Within r²SCAN+rVV10, Pm-3m Ni3Ge(110) on Pm-3n W(100), fit 3 is found to have an ideal work of separation of 5.85 J m-2, a shortest film–substrate distance of 2.40 Å and a CPD of -0.548 eV.

a vertical WSe2/SnS2 heterostructure of monolayers was studied in HSE06 with r²SCAN's spin-orbit shift, where its calculated band gap of the bottom layer equals 2.46 eV and its calculated band gap of the top layer equals 1.72 eV.

Within r²SCAN+rVV10 with HSE06 band edges, I4/mmm MoSi2(001) on R-3c InF3(10-11) (remark: this method failed a lab check: a barrier's change between two metals on one substrate) is found to have a Schottky barrier height for electrons of 0.584 eV and a Schottky barrier height for holes of 5.85 eV.

Within r²SCAN+rVV10 with HSE06 band edges, PbO on GaGeTe is found to have a conduction band offset ΔEc (positive if lower in the bottom layer) of 1.89 eV.

Within r²SCAN+rVV10, bcc Na (110) deposited on hexagonal Pm (0001) is found to have an ideal work of separation of 0.985 J m-2, a shortest film–substrate distance of 3.49 Å and a CPD of -0.470 eV.

Within r²SCAN+rVV10 with HSE06 band edges, a hexagonal C (0001) contact to rhombohedral CaPdF6 (01-12) (remark: this method failed a lab check: a barrier's change between two metals on one substrate) is found to have a Schottky barrier height for electrons of 0.657 eV and a Schottky barrier height for holes of 3.78 eV.

the junction between Ga0.6875In0.3125Sb and Ga0.3125In0.6875Sb grown on In0.25Al0.75Sb(001) was studied in HSE06 + spin-orbit coupling, where its conduction band offset ΔEc (positive if lower in the first layer) equals -0.0129 eV, its valence band offset ΔEv (positive if lower in the second layer) equals -0.0910 eV and its calculated band gap of the first layer equals 0.255 eV.

Within r²SCAN+rVV10, rhombohedral RhF3 (01-12) deposited on trigonal SiO2 (10-10) is found to have a shortest film–substrate distance of 1.64 Å.